{"compound": "hexagonal C2InZnZr4", "space_group": "P-6m2", "system": "Cd_Zn defect, 1 in 4", "method": "r2SCAN+SOC", "energy of substitution [eV]": -0.10}
{"compound": "monoclinic Ga2HfZr", "space_group": "Cc", "system": "Pb_Ga defect (next to 2 Ga, 3 Hf and 4 Zr), 1 in 16", "method": "DFT-PBEsol", "electronic density of states near the Fermi level (within about 0.4 eV) [states/eV per atom]": 0.561}
{"compound": "orthorhombic In3Mg2Y", "space_group": "Cmmm", "method": "MS0", "electronic density of states near the Fermi level (within about 0.2 eV) [states/eV per atom]": 0.415}
{"compound": "zircon-type BiO4V", "method": "DD-r2SCANH+SOC", "calculated maximum gap around the Fermi energy [eV]": 3.972, "calculated HOMO-LUMO energy gap ΔEHL [eV]": 3.972}
{"compound": "In5N2PAs2", "space_group": "R3m", "method": "DFT-r2SCAN", "calculated energy gap [eV]": 0.00}
{"compound": "tetragonal AlCaCu2S4", "space_group": "I-42m", "system": "Cd_Al defect, 1 in 4", "method": "PET-MAD-S 1.6 (machine-learned potential)", "energy of substitution [eV]": 2.63}
{"compound": "monoclinic N5Zr4", "space_group": "C2/m", "system": "(001) facet, 13.6 Å film", "method": "DFT-HSE06", "work function φ [eV]": 3.26}
{"compound": "tetragonal CuGaTe4Zn2", "space_group": "I-42m", "system": "Bi_Te defect, 1 in 16", "method": "DFT (LDA)", "remark": "doubtful: it includes the strain energy of another functional's geometry", "energy of substitution [eV]": 1.41}
{"compound": "Zr2Pd3NiAl2", "space_group": "P3m1", "method": "MACE-MPA-0 (machine-learned potential)", "atomic volume [A^3/atom]": 16.8}
{"compound": "rhombohedral Ge3Sn", "space_group": "R-3m", "system": "Ge_Sn^× defect, 32-atom cell, Ge-rich", "method": "DFT-PBEsol", "formation energy E_f [eV]": 0.12}
{"compound": "tetragonal Co5Ga4Ge", "space_group": "P4/mmm", "method": "DFT-HSE06", "total magnetic moment per atom [μ_B/atom]": 0.42}
{"compound": "orthorhombic Mg8PSe7", "space_group": "Immm", "system": "close pair", "method": "revPBE0", "remark": "doubtful: it includes the strain energy of another functional's geometry", "pair interaction energy (negative = attractive) [eV]": -0.727}